Computed values

Calculations on Ru7Rh (#225) with BEEF-vdW yield a volume of 14.0 Å³/atom.